Within LAK on r2SCAN geometries, an In atom (bonded to 5 O; 2.84 Å from the defect) at an O vacancy holding one H (charge +1; as H on metal; the missing O was bonded to 1 In and 3 Zn; nearest metals Zn at 1.7 Å, Zn at 2.0 Å, Zn at 2.3 Å, In at 2.8 Å and In at 3.1 Å) in a-InZnO (In:Zn = 1:2) (remark: such values missed their lab check, which had only other elements; a learned potential made the glass; includes a lasting rearrangement of the glass) is found to have a ¹¹⁵In C_Q of -141 MHz.
the reaction CF4* → CF3* + F* on Rh(100) was studied in harmonic transition-state theory on r2SCAN+rVV10//rev-vdW-DF2 (remark: the same calculation in rev-vdW-DF2 missed its lab check on barriers; the program warned about an electronic state), where its log10(kf/s⁻¹) at 200 °C equals -4.3, its log10(kf/s⁻¹) at 300 °C equals -1.2, its log10(kf/s⁻¹) at 400 °C equals 1.0, its log₁₀(k_−1/s⁻¹), reverse step, per site with θ = 1 for each reacting adsorbate, T = 300 °C equals -6.9 and its log10 of the reaction probability per incident gas molecule at 300 °C equals -14.0.
Within r²SCAN, an O atom (bonded to 2 Ga and 1 Zn at 1.83 to 1.99 Å) in a-GaZnO (Ga:Zn = 1:1) (defect-free, quenched sample 6) (remark: such values missed their lab check; a learned potential made the glass) is found to have an oxygen-17 quadrupolar coupling C_Q of 5.91 MHz and an EFG asymmetry parameter η of 0.30.
Within PBEsol ΔSCF on r2SCAN+rVV10 geometries, a surface Si atom (bonded to Cl and 2 Si, and to B of the adsorbate; 1.9 Å below the adsorbate-free surface's top heavy atom) beside reacted BH3 (inserted into a surface Si-Si bond) on Si(100)-(2×1), with one Cl on each dimer atom (coverage 0.85 per nm²) (remark: its lab check passed, but had no case like this; other products may be lower) is found to have a Si 2p3/2 BE (vs. E_vac of the adsorbate-free surface, one-point calibration to experiment) of 105.50 eV and a Si 2p3/2 chemical shift referenced to the substrate's own Si 2p3/2 line of 0.50 eV.
Within PBEsol ΔSCF on HSE06 geometries, a Si atom (bonded to 3 Si at 2.34 to 2.39 Å and 1 P at 2.35 Å; bonded to the added P; 2.4 Å into the Si from the interface) at P on Si's site with added H (charge +2; 2.7 Å into the Si from the interface) in a stack of Si(001)–SiO2 interface (remark: atoms' shifts narrowly missed their lab check; one small model of the interface; the frozen core made Si's shifts 12% too large in test molecules) is found to have a Si 2p core-level binding-energy shift ΔEB from the average peak position inside the pristine silicon of 1.02 eV, an initial-state contribution to the Si 2p core-level shift relative to the mean line position inside the defect-free Si of 1.08 eV and a screening contribution to the Si 2p binding-energy shift with respect to the average inside the silicon without the defect of -0.06 eV.
A substitutional Hf impurity at the In site complexed with a substitutional Mg impurity at the In site (Hf_In–Mg_In) in bixbyite indium sesquioxide (charge +1, spin 1/2, on the In site with 6 O at a mean 2.18 Å and the In site with 6 O at a mean 2.19 Å, about C1 symmetry, nucleus: O with 1 Mg at 2.18 Å and 2 In at 2.19 to 2.29 Å, with the most spin) was studied in DD-PBE0 on HSE06 geometries, where its Fermi contact hyperfine coupling a_iso of ¹⁷O equals -41.7 MHz, its anisotropic ¹⁷O hyperfine coupling constant b (A∥ = a + 2b) equals -116 MHz, its quadrupolar coupling constant χ of oxygen-17 equals -13.6 MHz and its spin density integrated over the atom's Voronoi cell equals 0.774 electrons.
the surface reaction SiH3CH3(ad) → SiH2CH3(ad) + H(ad) on the Si termination of tetragonal WSi2(112) in the presence of preadsorbed Si (14.5 atoms per nm²) (1.24 nm² cell) was studied in rev-vdW-DF2 (remark: not checked against measurements; the surface itself rearranges; the layer rearranges into a lower form than its reference; an adsorbed state may be short-lived; the search may have missed a lower arrangement of the layer), where its ΔE_rxn (species adsorbed separately) equals -1.10 eV.
Within HISS, a monovacancy complexed with a monovacancy (v_Ge–v_Ge) in germanium (net spin 2 μB at charge -2 and 1 μB at charge -3) (remark: the spin is unsure; this method missed its lab check) is found to have a (-2/-3) defect level above the top of the valence band of 0.67 eV and a (-2/-3) defect level below the bottom of the conduction band of 0.39 eV.